Computed values

We ran LDA on Ti2S3Se (space group P-3m1) and found that its computed band gap is 0.0 eV.